PBE+D3(BJ) run on zinc-blende AlP (space group F-43m), +1.6% biaxial strain in the (001) plane finished: hole mass (harmonic mean over directions) = 0.373 m_e, energy relative to the unstrained cell = 4.123 meV/atom, mean in-plane stress, positive in tension = 1.992 GPa
DFT-PBEsol run on ilmenite-type NaNbO3 (remark: doubtful) finished: hole mass (harmonic mean over directions) = 2.574 m_e
DFT-PBE run on Sc5In2N7 (space group R-3m), (0001) in-plane biaxial strain of +2.25%, no out-of-plane cell relaxation finished: hole mass (harmonic mean over directions) = 0.575 m_e, energy relative to the unstrained cell = 16.83 meV/atom, mean in-plane stress, positive in tension = 9.778 GPa
optB88-vdW run on Cu3In2AlO6 (space group C2/m), +1% uniaxial strain along [100] (remark: doubtful) finished: hole mass (harmonic mean over directions) = 4.393 m_e